DFT results

Compound	Space group	Case	Functional	Result
LaPtSn	F-43m, No. 216	-	DFT-HSE06	density of electronic states g(E) within roughly 0.2 eV on either side of the Fermi level 1.733 states/eV per atom; average Fermi velocity 1.878 10⁵ m/s
Au3Ag4	Immm	+0.75% uniaxial strain along [100]	DFT-r2SCAN	density of electronic states g(E) within roughly 0.2 eV on either side of the Fermi level 0.248 states/eV per atom; elastic strain energy 0.180 meV per atom; uniaxial stress σ (positive in tension) 0.526 GPa
Sc3S4	Cmmm, No. 65	-	N12-SX	density of electronic states g(E) within roughly 0.2 eV on either side of the Fermi level 0.210 states/eV per atom
Ni2SnSb	P-6m2, No. 187	-	vdW-DF2	density of electronic states g(E) within roughly 0.2 eV on either side of the Fermi level 0.685 states/eV per atom; average Fermi velocity 5.141 10⁵ m/s
TaZn7	Fm-3m, No. 225	uniaxial ε_[111] = +3%, ε⊥ = 0	optB88-vdW	density of electronic states g(E) within roughly 0.2 eV on either side of the Fermi level 0.312 states/eV per atom
TaVNi6	Pmm2, No. 25	(010)-plane biaxial strain: +2.4%	SOGGA	density of electronic states g(E) within roughly 0.2 eV on either side of the Fermi level 0.757 states/eV per atom; elastic strain energy 17.63 meV per atom; average in-plane normal stress (+ tensile, − compressive) 10.28 GPa
AgIn5	Cmmm, No. 65	(100)-plane biaxial strain: +1.6%	TM	density of electronic states g(E) within roughly 0.2 eV on either side of the Fermi level 0.438 states/eV per atom
ordered ScTe0.75Se0.25	Cmmm, No. 65	uniaxially strained by +1.2% along [100]	TASK	density of electronic states g(E) within roughly 0.2 eV on either side of the Fermi level 0.604 states/eV per atom